Simulation summary

When a surface Zn atom (bonded to 4 O; 1.3 Å below the adsorbate-free surface's top heavy atom) beside the adsorbed product of the step OH* + H2O2 → OOH* + H2O on hydroxylated wurtzite ZnO(0001), with 5.6 bridging OH per nm² (coverage 0.92 per nm²) is calculated with r2SCAN ΔSCF on r2SCAN+rVV10 geometries (remark: the slab has an unscreened polarization field; the slab's own field lowers the top's lines by roughly 0.2 eV against the substrate's; its calibration, in a metal, may not carry over; the product may have lower forms), the BE(Zn 2p3/2) relative to E_vac of the surface prior to adsorption (single-line experimental calibration) is 1024.75 eV.